an extra Mo atom in amorphous Al2SiO5, charge +3, mean over cells' lowest sites
functional: DFT (r2SCAN)
remark: a learned potential made the glass
QB(Mo): 1.92 e
net spin moment: 3 μ_B

Mo(110) with half a monolayer of O adsorbed at three-fold hollows in a (2×1) pattern, surface Mo atom (bonded to 2 O and 10 Mo, and to O of the adsorbate; 1.0 Å below the adsorbate-free surface's top heavy atom) beside reacted Ti(OiPr)4 (split into C9H21O3Ti (on Mo and O) and C3H7O (on Mo)), adsorption density 0.55 nm⁻²
functional: r²SCAN on r²SCAN+rVV10 geometries
remark: other products may be lower
Q_Bader of Mo (ground state): 0.72 e
net Bader charge of the core-ionized molybdenum atom, core-hole charge included: 0.28 e